1. CdZnTe2 (R3m), Ga substituting for Cd, 1 in 7: DFT (PBE) (remark: doubtful) substitution energy 0.72 eV
2. Si2N2O (Cmc21), carbon incorporated on the nitrogen sublattice (C_N), 1-in-16 replacement: DFT (PBE) substitution energy 3.46 eV
3. Hg3ZnTe4 (P-43m), Bi substituting for Te, 1 in 16: DFT-LDA (remark: doubtful: it includes the strain energy of another functional's geometry) substitution energy 1.27 eV
4. Mg2TiGeO6 (R3), fluorine incorporated on the oxygen sublattice (F_O) (site 2 of 2), 1-in-24 replacement: r²SCAN+D3(BJ)-ATM (remark: doubtful: it includes the strain energy of another functional's geometry) substitution energy 0.43 eV